Simulation summary

With HSE06 on r²SCAN geometries, we obtain for an O atom (bonded to 1 In and 2 Ga; 3.62 Å from the defect) at an O vacancy with one H 3.3 Å away (charge -1; as H on metal; the missing O was bonded to 1 In and 2 Ga; the metals nearest to the vacant site are In at 1.5 Å, Ga at 1.7 Å, Ga at 2.7 Å, Ga at 3.5 Å and In at 3.7 Å) in amorphous In-Ga oxide (In:Ga = 1:1) (remark: such values missed their lab check; a learned potential made the glass; metals trap two of the electrons, and in HSE06 such forms are almost never as stable as charge +1) a quadrupole coupling C_Q of ¹⁷O of 5.75 MHz.
With PBEsol, we obtain for the band of the Rh-C stretch of CH3 bonded to Al and Rh (one mode per cell) at the reacting site before the step Cl* + AlMe2* → AlMe2Cl (earlier: AlMe2Cl monomer dissociates at its bond to Cl) on bare Rh(111) (1.0 nm² cell) (remark: not checked against measurements) an infrared intensity (per cell, field normal to the surface) of 1.0 km/mol.
Calculations on Sn diffusion along the Cu(111)/Ru(0001) coincidence interface (13:12 interface supercell, azimuthal rotation 16.1°, misfit strain of -2.7% and -2.7% taken up by Ru) with RPBE (remark: the same calculation in r2SCAN missed its lab check; an idealized interface) yield a segregation energy from its most stable site in bulk Cu (negative if bound) of -0.50 eV.
With rev-vdW-DF2, we obtain for the band of the skeletal bend at CH bonded to two C and Ru (mixed with the antisymmetric Ru-C stretch of CH bonded to two C and Ru; the lower in wavenumber of 2 such; 2 modes per cell) at the reacting site after the step N-H* + RuCp2 → N-Ru(C5H5)* + CpH on β-Si₃N₄(0001) covered with NH₂ (6.0 nm⁻²) and NH (6.0 nm⁻²) (cell area 1.5 nm²) (remark: such values missed their lab check in r2SCAN+rVV10; the product may have lower forms) a harmonic wavenumber (intensity-weighted mean) of 562 cm-1.
With PBEsol on HSE06 geometries, we obtain for B on Ga's site next to Sc on Ga's site in wurtzite GaN (P63mc) (charge +1, spin 1/2, about Cs symmetry, nucleus: Ga with 4 N at 1.92 to 2.03 Å, 5.22 Å from the atom with the most spin, mean of 2 alike) (remark: the isotropic part lacks core polarization) an isotropic ⁶⁹Ga hyperfine coupling a of -11.7 MHz and an axial ⁶⁹Ga hyperfine coupling b (A∥ = a + 2b) of 0.98 MHz.
With r²SCAN+rVV10, we obtain for an O atom (bonded to C and Zr; accepting an H bond from O; one of 4 alike) of intact adsorbed Zr(OEt)4 on α-cristobalite SiO2(101) with 4.9 single silanols per nm² (coverage 0.61 per nm²) a bond length O-C of 1.43 Å, a bond length O-Zr of 2.00 Å, a hydrogen-bond length from H to its acceptor (accepted from O) of 1.75 Å and a height above the adsorbate-free surface's top heavy atom of 1.3 Å.
Calculations on an O atom (bonded to C, and to Ru of the surface; one of 3 alike) of intact adsorbed Co(CO)3(NO) on Ru(0001) slab with an ordered (2×2) overlayer of O adatoms in threefold hcp positions (¼ monolayer) (surface coverage 0.99 nm⁻²) with PBEsol ΔSCF on r²SCAN+rVV10 geometries (remark: not checked against measurements) yield a core-level O 1s binding-energy shift (relative to O bonded to C in gaseous Co(CO)3(NO), after adding the adsorbate-free surface's work function) of -3.65 eV.
With r²SCAN+rVV10, we obtain for a free-standing (101) film of 6 cation layers cut from tetragonal (P42/nmc) HfO2 (indexed on a 3.6 × 3.6 × 5.2 Å cell, bare, doped with 2 Y for Hf and 1 O vacancy per 45 Å² cell, dopants in the middle layers) (remark: not checked against measurements; the doped film is only metastable) a mean change on doping in the bond vectors of cation layer 1 (counted from the surface, mean of both faces) of 0.19 Å, a mean change on doping in the bond vectors of cation layer 2 (counted from the surface, mean of both faces) of 0.28 Å and a mean change on doping in the bond vectors of cation layer 3 (counted from the surface, mean of both faces) of 0.23 Å.
Calculations on MoO₂Cl₂ adsorbed at 6.5 CH₃ nm⁻² precoverage on the Si-terminated tetragonal MoSi₂(112) surface (surface cell area 1.24 nm²) with rev-vdW-DF2 (remark: the surface itself rearranges; the layer rearranges into a higher form than its reference, and a lower one may exist; it may split as it lands; the layer has a lower arrangement that the search missed; may include a further rebuilding of the surface) yield a longest Mo-O bond length within the adsorbate of 2.20 Å.
Calculations on F_O-Mg_Zr in baddeleyite (zirconium dioxide) (q = -1, 3-fold coordinated O site, host O–Zr bond lengths 2.05–2.16 Å) with r2SCAN yield a Bader charge of O (one atom 3.2 Å from the defect's centre, the lower in value of 2 sorts there) of -1.37 e, a Bader charge of O (one atom 3.2 Å from the defect's centre, the higher in value of 2 sorts there) of -1.30 e, a Bader charge of O (one atom 3.3 Å from the defect's centre) of -1.36 e, a Bader charge of Zr (one atom 3.4 Å from the defect's centre) of 2.64 e, a Bader charge of O (one atom 3.5 Å from the defect's centre) of -1.36 e and a Bader charge of O (mean over 2 atoms 3.6 Å from the defect's centre) of -1.31 e.
With r²SCAN+rVV10, we obtain for a Pca2_1 HfO₂ (001) slab in vacuum (6 cation layers) (polar axis ∥ c, 1×2 cell (52 Å²), F⁻ added on the (+) face and O→F substitution on the (−) face, 3 each per cell) (remark: not checked against measurements; it may have no barrier to the lower form; only metastable) a change from the bulk in the spacing between cation layers 2 and 3 (counted from the polarization's positive face) of 0.3 %, a change from the bulk in the spacing between cation layers 4 and 5 (counted from the polarization's positive face) of 0.7 % and a change from the bulk in the spacing between cation layers 5 and 6 (counted from the polarization's positive face) of 0.3 %.
With B2GP-PLYP-D3(BJ)//ωB97X-D3(BJ), we obtain for the gas-phase dissociative electron attachment e⁻ + Pt(MeCp)Me2(NH2) → PtMe2(NH2) + MeCp⁻ (remark: not checked against measurements) a thermochemical threshold energy at 0 K of 1.15 eV.
With r2SCAN, we obtain for Mo_In-Si_In in bixbyite indium(III) oxide (charge +2, C1 symmetry, atom: the defect's Si, with 4 O as neighbours) a single-atom (Einstein) wavenumber (stiffest axis, with all other atoms held) of 583 cm-1, a single-atom (Einstein) wavenumber (middle axis, with all other atoms held) of 562 cm-1 and a single-atom (Einstein) wavenumber (softest axis, with all other atoms held) of 508 cm-1.
Calculations on the reaction Al(Me-amd)Cl* → AlCl* + Me-amd* on Al/Cu-terminated θ-CuAl2(101) (Me-amd: N,N'-dimethylacetamidinate) with RPBE//rev-vdW-DF2 (remark: this method puts whole depositions too far uphill) yield a reaction energy (each species adsorbed separately) of 0.15 eV.
Calculations on one H₂O impurity, intact or dissociated to a hydroxyl pair, in a-In-Ga-O (In:Ga = 1:5) (at a site beside a void where it rests at charge 0 as two hydroxyls, with O bonded to Ga at 1.92 Å, In at 2.15 Å, and O bonded to Ga at 1.95 Å, In at 2.18 Å) with HISS (remark: a learned potential made the glass; not checked against measurements, and a related check on crystals missed; one site in one model; includes a lasting rearrangement of the glass) yield an energy as two hydroxyls less that as the whole molecule of -0.15 eV.
Calculations on the reaction Ir(EtCp)(CO)2* → Ir(EtCp)(CO)* + CO* on Ir(111) precovered with 5.6 CO per nm² (surface cell area 1.61 nm²) with r²SCAN+rVV10//rev-vdW-DF2 (remark: the same calculation in rev-vdW-DF2 missed its lab check on clean surfaces' barriers; the top lies below the separated reactants or products) yield an activation barrier from the adsorbed reactant of -0.03 eV.
With RPBE//rev-vdW-DF2, we obtain for the reaction Ru(Me-amd)2(CO)2* → Ru(CH3NC(CH3)NCH2)(Me-amd)(CO)2* + H* on Al-terminated RuAl(100) precovered with 22.3 Ru per nm² (1.61 nm² cell, Me-amd: N,N'-dimethylacetamidinate) (remark: an adsorbed state may be short-lived; the search may have missed a lower arrangement of the layer) an activation barrier from the adsorbed reactant of 0.28 eV.
Calculations on the etch step (*O)(*Si)(*SiF)SiF + F2(g) → (*O)(*Si)SiF2 + *SiF2 (F2 breaking the Si-Si dimer bond; O inserted in one of its back bonds) on dimerized Si(100)-(2×1) with one terminal Si-F bond per dimer atom (1.18 nm² surface cell) with HSE06-D3(BJ)//r²SCAN+rVV10 (remark: its k-points omit Γ, so the gap may be too wide) yield a calculated gap of the thin slab with its surface states (before the step) of 2.10 eV, a highest occupied level of the slab (before the step, relative to vacuum) of -7.21 eV, a lowest unoccupied level of the slab (before the step, relative to vacuum) of -5.11 eV, a calculated gap of the thin slab with its surface states (after the step, with any gaseous product gone) of 2.09 eV, a highest occupied level of the slab (after the step, with any gaseous product gone, relative to vacuum) of -7.24 eV and a lowest unoccupied level of the slab (after the step, with any gaseous product gone, relative to vacuum) of -5.15 eV.
With r2SCAN, we obtain for Cu at the coincidence interface of Mo(110) with N-terminated WC-type TaN(0001) (substituting for Mo 3.1 Å from the interface plane, one solute atom per 1.05 nm², matched at 15:14 surface cells, rotated by 0.4°, TaN strained by 1.4% and -0.7%) (remark: not checked against measurements; an idealized interface, with no sites tried inside the TaN) a segregation energy from a substitutional site in bulk Mo (negative if bound) of -0.44 eV.
Calculations on Ti_Si in sinoite (disilicon dinitride oxide) (N↑ − N↓ equivalent to 0 μB at q = 0 and 1 μB at q = -1) with r2SCAN (remark: this method missed its lab check) yield a transition level above valence band (0/-1) of 3.92 eV and a transition level below conduction band (0/-1) of 1.71 eV.
Calculations on Al_Hf-C_O in HfZrO₄ (HZO) (No. 7) (polar orthorhombic phase, Hf and Zr in alternate (001) planes, charge +3, at a 3-fold site of O, C1 symmetry, local vibrational mode: the 3rd highest of 3) with r2SCAN (remark: its lab check passed, but had no case like this; may lie within the host's longitudinal optical band) yield a harmonic wavenumber of 811 cm-1 and a harmonic wavenumber (¹³C in place of ¹²C at the defect's C) of 805 cm-1.
With HSE06 on r²SCAN geometries, we obtain for an O atom (bonded to 1 In, 1 Ga and 1 Zn; 3.25 Å from the defect) at an O vacancy holding two H (charge +2; as one H on metal and a hydroxyl; the missing O was bonded to 1 In, 1 Ga and 2 Zn; nearest metals Zn at 2.0 Å, Zn at 2.0 Å, In at 2.2 Å, Ga at 2.4 Å and Zn at 3.4 Å) in amorphous In-Ga-Zn oxide (In:Ga:Zn = 1:1:2) (remark: such values missed their lab check; a learned potential made the glass) a quadrupole coupling C_Q of ¹⁷O of 4.67 MHz.
Calculations on Si-terminated C49-TiSi₂(021) with subsurface interstitial N (axes a < c < b, 1.2 N atoms/nm², most stable site 2.37 to 4.73 Å deep) with rev-vdW-DF2 (remark: the real surface would probably be partly covered by its own adatoms) yield a height of N above the clean surface's top atoms of -4.28 Å, a distance from N to the nearest Si of 1.85 Å, a distance from N to the nearest Ti of 2.00 Å and a Bader charge of N of -2.17 e.
Calculations on the band of the bend of CH bonded to two C (the 5th highest in wavenumber of 9 such; 2 modes per cell) at the reacting site after the step O-H* + SiPh(OMe)3 → O-SiPh(OMe)2* + MeOH on hydroxylated α-Al2O3(0001), with 15.3 bridging OH per nm² (1.4 nm² cell) with r²SCAN+rVV10 (remark: such values missed their lab check in r2SCAN+rVV10; the product may have lower forms) yield a harmonic wavenumber of the band's lowest mode of 990 cm-1 and a harmonic wavenumber of the band's highest mode of 1005 cm-1.
Calculations on an O atom (bonded to 3 Ga; 2.51 Å from the defect) at an O vacancy with one H 3.0 Å away (charge -1; as H on metal; the missing O was bonded to 3 Ga; the metals nearest to the vacant site are Ga at 1.0 Å, Ga at 1.8 Å, Ga at 2.5 Å, Ga at 3.0 Å and Ga at 3.2 Å) in glassy Ga₂O₃ with LAK on r²SCAN geometries (remark: such values missed their lab check; a learned potential made the glass; metals trap two of the electrons; includes a lasting rearrangement of the glass) yield a quadrupole coupling C_Q of ¹⁷O of 5.83 MHz.
With harmonic transition-state theory on RPBE//rev-vdW-DF2, we obtain for the reaction Si3H8* → SiH3SiH2SiH2* + H* on Co/Si-terminated CoSi(100) precovered with 2.6 acac per nm² (1.56 nm² cell, acac: acetylacetonate) a log10 of the backward rate constant in s⁻¹ (300 °C, per site at unit coverages) of 13.1 and a log10 of the reaction probability per collision from the gas (300 °C, if the layer doesn't block it) of -8.5.
With r²SCAN+rVV10, we obtain for the etch step CH3F(g) → CH3 (on 1 As) + F (on 1 Ga) (CH3F breaking its C-F bond) on clean GaAs(110) surface (1.35 nm² surface cell) (remark: charges from the smooth valence density) a total Bader charge of the atoms that came from the gas (at the transition state) of -0.24 e and a total Bader charge of the atoms that came from the gas (with the products adsorbed) of -0.87 e.
Calculations on Li_C in cubic diamond (carbon) (N↑ − N↓ equivalent to 3 μB at q = 0 and 2 μB at q = -1) with HSE06 (remark: the spin is unsure; such values missed their lab check) yield a relaxation energy (charge 0, from the geometry of charge -1) of 0.18 eV, a Huang Rhys factor (charge 0, from the geometry of charge -1) of 2.0, an effective phonon energy (charge 0, along the 0/-1 configuration coordinate) of 90 meV, a relaxation energy (charge -1, from the geometry of charge 0) of 0.18 eV, a Huang Rhys factor (charge -1, from the geometry of charge 0) of 2.0 and an effective phonon energy (charge -1, along the 0/-1 configuration coordinate) of 91 meV.
With r2SCAN, we obtain for an O atom (bonded to 2 In and 2 Ga; 3.59 Å from the defect) at interstitial H (charge +1; as a hydroxyl; nearest metals Ga at 2.5 Å, In at 2.7 Å, Zn at 2.8 Å, Ga at 3.1 Å and In at 3.1 Å) in amorphous In-Ga-Zn oxide (In:Ga:Zn = 3:2:1) (remark: not checked against measurements; a learned potential made the glass; includes a lasting rearrangement of the glass; without the cell's charged background, about 0.2 eV higher per unit of positive charge; with the core hole its sign may differ) an initial-state O 1s binding-energy shift (relative to its element's mean in the defect-free film) of 0.57 eV and an initial-state O 1s binding-energy shift (relative to the same atom without the defect) of 0.23 eV.
Calculations on a Si atom (bonded to 4 Si at 2.34 to 2.43 Å; 2.3 Å from the defect's centre; 2.0 Å into the Si from the interface) at a Si vacancy (charge -1; spin moment 1 μB; 3.4 Å into the Si from the interface) in a stack of pseudomorphic Si0.5Ge0.5 on Si(001) with r²SCAN ΔSCF on HSE06 geometries (remark: atoms' shifts narrowly missed their lab check; one small model of the interface; the mean of any spin-split line; atoms move off their sites; the frozen core made Si's shifts 12% too large in test molecules; includes this model's interface dipole) yield a core-level Si 2p binding-energy shift (relative to the mean line inside the Si0.5Ge0.5 without the defect) of -0.36 eV.
With r²SCAN with half a core hole, we obtain for an O atom (neighbours Zn at 1.95 Å (which has 3 O), Zn at 1.95 Å (4 O), In at 2.08 Å (5 O); 3.38 Å from the defect) at an O vacancy (charge 0; the missing O was bonded to 1 In, 1 Ga and 2 Zn; nearest metals In at 1.9 Å, Zn at 2.0 Å, Zn at 2.2 Å, Ga at 2.3 Å and Zn at 3.6 Å) in low-density amorphous InGaZnO₄ (5.53 g/cm³) (remark: such values missed their lab check; a learned potential made the glass) a shift of the onset of the O K-edge absorption (relative to the same atom without the defect) of -1.44 eV and a shift of the centroid of the O K-edge absorption (relative to the same atom without the defect) of -0.24 eV.
Calculations on a Ga atom (bonded to 5 O; 3.42 Å from the defect) at interstitial H (charge +1; as a hydroxyl; nearest metals Ga at 2.3 Å, In at 2.6 Å, Ga at 2.8 Å, Ga at 2.8 Å and Ga at 2.9 Å) in amorphous In-Ga-Zn oxide (In:Ga:Zn = 1:2:1) with r2SCAN (remark: not checked against measurements; a learned potential made the glass; without the cell's charged background, about 0.2 eV higher per unit of positive charge; with the core hole its sign may differ) yield an initial-state Ga 1s binding-energy shift (relative to its element's mean in the defect-free film) of 0.20 eV and an initial-state Ga 1s binding-energy shift (relative to the same atom without the defect) of 0.03 eV.